Computed values

alpha-quartz GeO2 (space group P3121), Al on Ge's site, charge +1, spin 1, about C2 symmetry, nucleus: Ge with 4 O at 1.72 to 1.75 Å, 3.76 Å from the atom with the most spin, mean of 2 alike by HSE06 (remark: the isotropic part lacks core polarization) => isotropic ⁷³Ge hyperfine constant 1.01 MHz, uniaxial part (A∥ − A_iso)/2 of the Ge-73 hyperfine tensor -0.07 MHz
Ge (germanium), substitutional Cr impurity, at the measured lattice, charge -1, spin 3/2, about C3v symmetry, nucleus: Ge with 3 Ge at 2.43 Å and 1 Cr at 2.45 Å, 2.45 Å from the atom with the most spin by DD-PBE0 on HSE06 geometries (remark: may be spin-contaminated; sensitive to the k-mesh; the isotropic part lacks core polarization) => isotropic ⁷³Ge hyperfine constant 11.2 MHz, uniaxial part (A∥ − A_iso)/2 of the Ge-73 hyperfine tensor 0.55 MHz